Computed values

Crystal  Symmetry  Functional  Refractive index difference n_e − n_o
LiTaIrAl  F-43m  LDA  0.000
Zn4TeS3  P-43m  PBEsol  0.000
half-Heusler TiNiSi  -  PBEsol  0.000
Zn6GeO8  Fm-3m  PBEsol  0.000
Ca4Po3Te  Pm-3m  PBEsol  0.000